Calculated properties

crystal & case & method & remark & avg. tail tilt vs. surface normal [deg] \\
\hline
clean W(110) & ordered monolayer of the thiol C12H10S (R-SH → RS* + ½ H2, R = biphenyl-4-yl), 2-molecule cell, 4.72 molecules/nm² & rev-vdW-DF2 & this kind of calculation missed its lab check; such tilts were far too large & 14.5 \\
hydroxylated α-Al$_{2}$O$_{3}$(0001) surface with 15.3 bridging OH groups per nm² & ordered monolayer of the aminosilane C10H17NSi (O-H* + R-SiMe2(NMe2) → O-SiMe2R* + HNMe2, R = phenyl), 2-molecule cell, 3.41 molecules/nm² & rev-vdW-DF2 & this kind of calculation missed its lab check; such tilts were far too large; includes a rearrangement of the surface & 27 \\
clean Ta(110) & ordered monolayer of the thiol C6H6S (R-SH → RS* + ½ H2, R = phenyl), 2-molecule cell, 3.72 molecules/nm² & rev-vdW-DF2 & this kind of calculation missed its lab check; such tilts were far too large; a packing with broken molecules is lower, so the layer may not last & 35 \\
bare monoclinic WO3(001) & ordered monolayer of the thiol C6H6S (R-SH → RS* + H*, R = phenyl, H* on a surface anion), 3.69 molecules per nm², 2 per cell & rev-vdW-DF2 & this kind of calculation missed its lab check; such tilts were far too large; protons moved, so the layer isn't quite the equation's product & 41 \\